{"compound": "metathesis reaction WOF4 + TiCl4 → WOClF3 + TiCl3F in the gas phase", "method": "PBE0-D3(BJ) on a saddle from the learned potential OrbMol-v2", "remark": "not checked against measurements; DFT didn't confirm this saddle", "E_el(TS) − E_el(separated reactants) for singlet step 2 of 2 [kJ/mol]": -15.4}
{"compound": "Ir(CH2CHCH2)(CO)3 + SiH2Cl2 → IrH(CH2CHCH2)(SiHCl2)(CO)3 (gas phase, oxidative addition)", "method": "r2SCAN-D4 on a saddle from the learned potential OrbMol-v2", "remark": "not checked against measurements; DFT didn't confirm this saddle", "E_el(TS) − ΣE_el(isolated reactants) for the singlet path [kJ/mol]": 33.4}
{"compound": "gas-phase ligand-exchange reaction ReF6 + SiH3N(CH3)2 → Re(N(CH3)2)F5 + SiH3F", "method": "r2SCAN-D4 on a saddle from the learned potential OrbMol-v2", "remark": "not checked against measurements; DFT didn't confirm this saddle; strong spin-orbit coupling is left out", "TS electronic energy relative to isolated reactants (doublet surface) [kJ/mol]": -20.8}
{"compound": "gas-phase protolysis Ti(N(CH3)2)2Cl2 + N2H4 → Ti(N(CH3)2)2(NH2NH)Cl + HCl", "method": "r2SCAN-D4 on a saddle from the learned potential OrbMol-v2", "remark": "not checked against measurements; DFT didn't confirm this saddle", "E_el(TS) − E_el(separated reactants) for singlet step 2 of 2 [kJ/mol]": 14.7}
{"compound": "gas-phase abstraction Rh(MeCp)(chd) + OH → Rh(cyclo[C(CH2)CHCHCHCH])(chd) + H2O", "system": "chd: 1,3-cyclohexadiene", "method": "r2SCAN-D4 on a saddle from the learned potential OrbMol-v2", "remark": "not checked against measurements; DFT didn't confirm this saddle", "TS electronic energy relative to isolated reactants (doublet surface) [kJ/mol]": -24.1}
{"compound": "oxidative addition reaction Cu(acac)(g) + HCl(g) → CuH(acac)Cl(g)", "system": "acac: acetylacetonate", "method": "ωB97M-V on a saddle from the learned potential OrbMol-v2", "remark": "not checked against measurements; DFT didn't confirm this saddle", "transition-state electronic energy relative to the separated reactants, triplet path [kJ/mol]": 197.0}
{"compound": "the gas-phase abstraction SiH(CH3)3 + F → Si(CH3)3 + HF", "method": "r2SCAN-D4 on a saddle from the learned potential OrbMol-v2", "remark": "not checked against measurements; DFT didn't confirm this saddle", "TS electronic energy relative to isolated reactants (doublet surface) [kJ/mol]": -14.8}
{"compound": "gas-phase oxidative addition TaHCp2 + CH4 → TaH2(CH3)Cp2", "method": "ωB97M-V on a saddle from the learned potential OrbMol-v2", "remark": "not checked against measurements; DFT didn't confirm this saddle; strong spin-orbit coupling is left out", "transition-state electronic energy relative to the separated reactants, triplet path [kJ/mol]": 318.2}
{"compound": "gas-phase ligand exchange TiH(N(CH3)2)2Cl + SiH4 → TiH2(N(CH3)2)2 + SiH3Cl", "method": "PBE0-D3(BJ) on a saddle from the learned potential OrbMol-v2", "remark": "not checked against measurements; DFT didn't confirm this saddle", "E_el(TS) − E_el(separated reactants) for singlet step 2 of 2 [kJ/mol]": 96.4}
{"compound": "metathesis reaction NbI5 + Al(C2H5)3 → Nb(C2H5)I4 + Al(C2H5)2I in the gas phase", "method": "r2SCAN-D4 on a saddle from the learned potential OrbMol-v2", "remark": "not checked against measurements; DFT didn't confirm this saddle", "E_el(TS) − E_el(separated reactants) for singlet step 2 of 2 [kJ/mol]": -53.8}
{"compound": "addition CrO2Cl2(g) + NH3(g) → Cr(NH2O)(OH)Cl2(g)", "method": "PBE0-D3(BJ) on a saddle from the learned potential OrbMol-v2", "remark": "not checked against measurements; DFT didn't confirm this saddle", "E_el(TS) − E_el(separated reactants) for singlet step 2 of 2 [kJ/mol]": 52.5}
{"compound": "gas-phase abstraction from MoI4 by CH3 to form MoI3 and CH3I", "method": "r2SCAN-D4 on a saddle from the learned potential OrbMol-v2", "remark": "not checked against measurements; DFT didn't confirm this saddle", "transition-state electronic energy relative to the separated reactants (quartet path) [kJ/mol]": 26.7}